Calculations on Sc3Mg3PtAu2 in P-62m with r²SCAN yield a minimum magnesium–platinum bond distance d_min of 2.69 Å, a minimum magnesium–gold bond distance d_min of 2.72 Å and a minimum scandium–platinum bond distance d_min of 2.85 Å.
With r²SCAN, we obtain for In2 Mo1 Ni9 in No. 123 a minimum molybdenum–nickel bond distance d_min of 2.50 Å, a nearest-neighbour Ni–Ni distance of 2.50 Å and a minimum nickel–indium bond distance d_min of 2.59 Å.
With r²SCAN, we obtain for Sr3Pd2Au2Ge4 in Immm a nearest-neighbour Ge–Ge distance of 2.45 Å, a minimum palladium–germanium bond distance d_min of 2.46 Å, a minimum gold–germanium bond distance d_min of 2.63 Å, a minimum strontium–palladium bond distance d_min of 3.28 Å and a minimum strontium–germanium bond distance d_min of 3.32 Å.
With r²SCAN+rVV10, we obtain for N1 O4 Pr1 in No. 39 a minimum nitrogen–oxygen bond distance d_min of 1.20 Å and a minimum praseodymium–oxygen bond distance d_min of 2.35 Å.